{"compound": "N vacancy near the interface of Si₃N₄ deposited on the polar faces of Al₀.₂₅Ga₀.₇₅N", "system": "5.3 Å inside the a-Si₃N₄ layer, measured from interface 2 with the N-face (0001̄) of Al₀.₂₅Ga₀.₇₅N, site bonded to 3 Si atoms", "method": "HSE06", "remark": "one site in one model; a metastable level; includes a wider rearrangement of the stack; this method missed its lab check", "transition level above valence band of Al0.25Ga0.75N (+2/+1) [eV]": 1.82, "transition level below conduction band of Al0.25Ga0.75N (+2/+1) [eV]": 1.90, "transition level above valence band of amorphous Si3N4 (+2/+1) [eV]": 1.12, "transition level below conduction band of amorphous Si3N4 (+2/+1) [eV]": 3.32}